First-principles data

| formula | symmetry | method | result |
|---|---|---|---|
| CsCuHfS3 | P21/m | the study of doping limits (r²SCAN, against HSE06's band edges) | E_pin(p-type) − E_VBM -0.69 eV; n-type doping limit (E_CBM − EF) 0.21 eV |
| orthorhombic B1 In3 O6 | Pnma, no. 62 | the study of doping limits (r²SCAN, against HSE06's band edges) | E_pin(p-type) − E_VBM 0.93 eV; n-type doping limit (E_CBM − EF) -0.95 eV |
| tetragonal Ga2 Ge1 Mg1 P4 | I-42m, no. 121 | the study of doping limits (r²SCAN, against HSE06's band edges) | E_pin(p-type) − E_VBM 0.89 eV; n-type doping limit (E_CBM − EF) 0.80 eV; min(n-type doping limit below CBM, p-type doping limit above VBM) 0.80 eV |
| orthorhombic Al3 Sb1 Te3 | Pna21, no. 33 | the study of doping limits (r²SCAN+rVV10, against HSE06's band edges) | E_pin(p-type) − E_VBM 0.29 eV; n-type doping limit (E_CBM − EF) 0.51 eV; min(n-type doping limit below CBM, p-type doping limit above VBM) 0.29 eV |
| Tb3BiO6 | Ia-3 | the study of doping limits (r²SCAN, against HSE06's band edges) | E_pin(p-type) − E_VBM 0.26 eV; n-type doping limit (E_CBM − EF) 1.73 eV |
| tetragonal Cu4 Ge1 O4 | I-4m2, no. 119 | the study of doping limits (r²SCAN, against HSE06's band edges) | E_pin(p-type) − E_VBM -0.21 eV |
| monoclinic ordered InAs0.6P0.4 | C2, no. 5 | the study of doping limits (r²SCAN, against HSE06's band edges) | E_pin(p-type) − E_VBM -0.50 eV; n-type doping limit (E_CBM − EF) -1.16 eV |
| rhombohedral ordered WSe1.5S0.5 | R3m, no. 160 | the study of doping limits (r²SCAN+rVV10, against HSE06's band edges) | E_pin(p-type) − E_VBM -1.52 eV; n-type doping limit (E_CBM − EF) -0.97 eV |
| trigonal O6 Pb2 Te1 | P312, no. 149 | the study of doping limits (r²SCAN, against HSE06's band edges) | E_pin(p-type) − E_VBM 0.74 eV; n-type doping limit (E_CBM − EF) 0.33 eV |
| orthorhombic Br3 Pb1 Rb1 | Cmcm, no. 63 | the study of doping limits (r²SCAN+rVV10, against HSE06's band edges) | E_pin(p-type) − E_VBM 0.02 eV; n-type doping limit (E_CBM − EF) 0.95 eV |
| trigonal Br7 Sb3 Se1 | P3m1, no. 156 | the study of doping limits (r²SCAN+rVV10, against HSE06's band edges) | E_pin(p-type) − E_VBM 0.78 eV |
| B1 CaS | - | the study of doping limits (r²SCAN+rVV10, against HSE06's band edges) | E_pin(p-type) − E_VBM -0.57 eV; n-type doping limit (E_CBM − EF) -1.43 eV |
| rhombohedral K1 Nd1 Te2 | R-3m, no. 166 | the study of doping limits (r²SCAN, against HSE06's band edges) | E_pin(p-type) − E_VBM -0.04 eV; n-type doping limit (E_CBM − EF) -0.61 eV |
| orthorhombic B1 In1 S4 Sr1 | I222, no. 23 | the study of doping limits (r²SCAN, against HSE06's band edges) | E_pin(p-type) − E_VBM 0.97 eV; n-type doping limit (E_CBM − EF) 1.17 eV; max(n-type doping limit below CBM, p-type doping limit above VBM) 1.17 eV |
| monoclinic K4 O8 P2 Pd1 | C2/m, no. 12 | the study of doping limits (r²SCAN, against HSE06's band edges) | E_pin(p-type) − E_VBM -0.03 eV |
| cubic Mg1 S2 | Pa-3, no. 205 | the study of doping limits (r²SCAN, against HSE06's band edges) | E_pin(p-type) − E_VBM -0.39 eV; n-type doping limit (E_CBM − EF) 1.26 eV |